DFT results

surface reaction N2H4(ads) → 2 NH2(ads) on Ru(0001) with CH2CHCHCH2 preadsorbed at a coverage of 2.0 nm⁻², surface cell area 1.02 nm²
functional: rev-vdW-DF2
N-N distance in the transition state (breaking bond): 1.80 Å
magnitude of the transition state's imaginary frequency (rigid slab): 449 cm-1
net Bader charge on the adsorbate in the transition state: -0.12 e
zero-point correction to the forward barrier: -0.09 eV

the reaction N2H4* → 2 NH2* on Mo(321) precovered with 1.8 acac per nm², 1.67 nm² cell, acac: acetylacetonate
functional: rev-vdW-DF2
remark: the layer has a lower arrangement that the search missed
N-N distance in the transition state (breaking bond): 1.68 Å
magnitude of the transition state's imaginary frequency (rigid slab): 540 cm-1
net Bader charge on the adsorbate in the transition state: -0.13 e
zero-point correction to the forward barrier: -0.09 eV